{"formula": "HfTi6In5", "sg": "Immm, no. 71", "xc": "r²SCAN", "number of electrons in occupied 5p states per In atom": 2.5, "band center ε_5p − E_F of occupied In states [eV]": -2.99}
{"formula": "RhBiSb", "sg": "P21/c", "xc": "r²SCAN", "number of electrons in occupied 4d states per Rh atom": 8.4, "band center ε_4d − E_F of occupied Rh states [eV]": -2.83, "number of electrons in occupied 6s states per Bi atom": 1.8, "band center ε_6s − E_F of occupied Bi states [eV]": -11.06, "number of electrons in occupied 6p states per Bi atom": 3.1, "band center ε_6p − E_F of occupied Bi states [eV]": -2.97}
{"formula": "BaIr(PO4)2", "sg": "C2/m, no. 12", "xc": "r²SCAN", "number of electrons in occupied 5p states per Ba atom": 6.0, "DOS-weighted average of E − E_VBM over occupied Ba 5p states [eV]": -11.66, "number of electrons in occupied 5d states per Ir atom": 6.7, "DOS-weighted average of E − E_VBM over occupied Ir 5d states [eV]": -3.37, "number of electrons in occupied 3p states per P atom": 1.1, "DOS-weighted average of E − E_VBM over occupied P 3p states [eV]": -6.55}
{"formula": "HfTiNb", "sg": "C2/m, no. 12", "xc": "r²SCAN", "number of electrons in occupied 5d states per Hf atom": 3.0, "band center ε_5d − E_F of occupied Hf states [eV]": -1.58, "number of electrons in occupied 3d states per Ti atom": 2.8, "band center ε_3d − E_F of occupied Ti states [eV]": -1.22, "number of electrons in occupied 4d states per Nb atom": 4.5, "band center ε_4d − E_F of occupied Nb states [eV]": -1.55}
{"formula": "Y-CsSnI3", "xc": "r2SCAN+rVV10", "number of electrons in occupied 5p states per Cs atom": 6.0, "DOS-weighted average of E − E_VBM over occupied Cs 5p states [eV]": -7.98, "number of electrons in occupied 5s states per Sn atom": 2.0, "DOS-weighted average of E − E_VBM over occupied Sn 5s states [eV]": -5.37, "number of electrons in occupied 5p states per Sn atom": 1.7, "number of electrons in occupied 5p states per I atom": 5.4}
{"formula": "Cs2HgCl4", "sg": "Pnma, no. 62", "xc": "r2SCAN+rVV10", "number of electrons in occupied 5p states per Cs atom": 6.0, "DOS-weighted average of E − E_VBM over occupied Cs 5p states [eV]": -6.27, "number of electrons in occupied 5d states per Hg atom": 10, "DOS-weighted average of E − E_VBM over occupied Hg 5d states [eV]": -5.20, "number of electrons in occupied 3p states per Cl atom": 5.7, "DOS-weighted average of E − E_VBM over occupied Cl 3p states [eV]": -1.14}
{"formula": "Ag3GeF6", "sg": "Pnnm, no. 58", "xc": "r²SCAN", "number of electrons in occupied 2p states per F atom": 5.6, "band center ε_2p − E_F of occupied F states [eV]": -6.00}
{"formula": "NiAlCrO4", "sg": "P4_1, no. 76", "xc": "r2SCAN+U", "number of electrons in occupied 3d states per Ni atom": 8.1, "DOS-weighted average of E − E_VBM over occupied Ni 3d states [eV]": -3.32, "number of electrons in occupied 3p states per Al atom": 0.6, "DOS-weighted average of E − E_VBM over occupied Al 3p states [eV]": -4.84, "number of electrons in occupied 3d states per Cr atom": 4.1, "DOS-weighted average of E − E_VBM over occupied Cr 3d states [eV]": -1.99}
{"formula": "Pd4SnSi", "sg": "Pnma, no. 62", "xc": "r²SCAN", "number of electrons in occupied 4d states per Pd atom": 9.3, "band center ε_4d − E_F of occupied Pd states [eV]": -3.44, "number of electrons in occupied 5s states per Sn atom": 1.4, "band center ε_5s − E_F of occupied Sn states [eV]": -8.08, "number of electrons in occupied 5p states per Sn atom": 2.6, "band center ε_5p − E_F of occupied Sn states [eV]": -3.80}
{"formula": "AuGaAl", "sg": "F-43m, no. 216", "xc": "r²SCAN", "number of electrons in occupied 3p states per Al atom": 2.0, "band center ε_3p − E_F of occupied Al states [eV]": -4.14}
{"formula": "Ho2Sn2O7 pyrochlore", "xc": "r²SCAN", "number of electrons in occupied 2p states per O atom": 5.0, "DOS-weighted average of E − E_VBM over occupied O 2p states [eV]": -2.13}
{"formula": "Tl3CeY2S6", "sg": "C2/m, no. 12", "xc": "r2SCAN+rVV10", "number of electrons in occupied 6s states per Tl atom": 1.9, "DOS-weighted average of E − E_VBM over occupied Tl 6s states [eV]": -5.38, "number of electrons in occupied 6p states per Tl atom": 0.9, "number of electrons in occupied 5d states per Ce atom": 1.7, "number of electrons in occupied 4f states per Ce atom": 1.2, "DOS-weighted average of E − E_VBM over occupied Ce 4f states [eV]": -0.29}
{"formula": "MgMn4GaC2", "sg": "P-6m2", "xc": "r²SCAN", "number of electrons in occupied 3d states per Mn atom": 5.6, "band center ε_3d − E_F of occupied Mn states [eV]": -2.89, "number of electrons in occupied 4s states per Ga atom": 1.2, "band center ε_4s − E_F of occupied Ga states [eV]": -6.81, "number of electrons in occupied 4p states per Ga atom": 2.4, "band center ε_4p − E_F of occupied Ga states [eV]": -3.83}
{"formula": "K2UOs3O12", "sg": "C2, no. 5", "xc": "r²SCAN", "number of electrons in occupied 5d states per Os atom": 5.2, "band center ε_5d − E_F of occupied Os states [eV]": -4.82, "number of electrons in occupied 2p states per O atom": 4.7, "band center ε_2p − E_F of occupied O states [eV]": -4.20}
{"formula": "Au3In2Bi", "sg": "Cmcm", "xc": "r²SCAN", "number of electrons in occupied 6s states per Bi atom": 1.9, "band center ε_6s − E_F of occupied Bi states [eV]": -10.89, "number of electrons in occupied 6p states per Bi atom": 3.2, "band center ε_6p − E_F of occupied Bi states [eV]": -3.14}
{"formula": "CsRb2BAs2", "sg": "C2/c", "xc": "r2SCAN+rVV10", "number of electrons in occupied 5p states per Cs atom": 6.0, "DOS-weighted average of E − E_VBM over occupied Cs 5p states [eV]": -9.11, "number of electrons in occupied 4p states per Rb atom": 6.0, "DOS-weighted average of E − E_VBM over occupied Rb 4p states [eV]": -11.78, "number of electrons in occupied 2p states per B atom": 2.5, "number of electrons in occupied 4s states per As atom": 1.6}